| formula | space group | system | method | remark | result |
|---|---|---|---|---|---|
| K3 S4 Sb1 | I-43m | - | PBE+D4 | - | E_f -0.93 eV/atom |
| PbZrO3 | Amm2 | - | DFT (LDA) | - | theoretical E_gap 2.48 eV |
| Ga6TeSe2S3 | - | sheet, +1.6% uniaxial strain along a shortest lattice vector, other dimensions held | optB88-vdW | doubtful | ionization potential 5.98 eV |
| Cs3RbLi2In2I12 | R3m | - | r²SCAN+rVV10 | - | theoretical E_gap 1.44 eV |
| B2 VRu | Pm-3m | -2% biaxial strain in the (001) plane | DFT (LDA) | - | DOS near E_F (about ±0.2 eV) 1.552 states/eV per atom; mean Fermi speed 3.169 10⁵ m/s; strain energy E_s 9.135 meV atom⁻¹ |
| Ag1 S1 Sb1 Se1 | P21/m | - | DFT-PBEsol | - | mean atomic volume 21.5 Å³ per atom |
| Mg1 Si8 Ti11 | P4/m | (001) plane strained biaxially by +0.8% | PET-MAD-S 1.6 (machine-learned potential) | - | strain energy E_s 1.538 meV atom⁻¹; mean in-plane stress (negative in compression) 1.986 GPa |
| Au1 Th1 | Cmcm | - | LDA+SOC | - | DOS near E_F (about ±0.2 eV) 1.078 states/eV per atom; mean Fermi speed 2.958 10⁵ m/s |